MoOF4 adsorbed on Mo(110) precovered with 10.7 NH per nm², 1.12 nm² cell by rev-vdW-DF2 (remark: this method missed its lab check on clean surfaces) → ΔE_ads (negative for stable adsorption) -2.54 eV
CH3C(CH3)NH adsorbed on Hf/N-terminated HfN(100) by optB88-vdW//rev-vdW-DF2 (remark: the same calculation in rev-vdW-DF2 missed its lab check) → ΔE_ads (negative for stable adsorption) -1.99 eV, formation energy referenced to gas-phase CH4, NH3 and H2 1.10 eV